Calculated properties

Q: What does DFT-PBEsol give for Mg randomly substituted for Ru in Ru [P6_3/mmc, #194] (3.1 for every 100 atomic sites of the perfect crystal)?
A: The typical Mg–Mg nearest-neighbor distance is 3.70 Å, the typical dNN(Mg→Ru) is 2.67 Å and the typical Ru–Ru nearest-neighbor distance is 2.60 Å.